Computed values

According to rev-vdW-DF2 on r2SCAN+rVV10 geometries, one HF molecule in densified vitreous SiO₂ (passing through a ring of 10 Si and 10 O at one periodic cell's bottleneck, centred 1.9 Å from the nearest atom of the undisturbed structure, closest contact 1.55 Å between H of the gas and O of the glass) (remark: not checked against measurements; the glass is a bond-switching model; a lower path may be missing) has a permeation activation energy EP (maximum along the most favorable pathway through the glass, measured from the free gas) of 0.74 eV and a percolation barrier for diffusion through the glass, measured from the deepest site of 1.05 eV.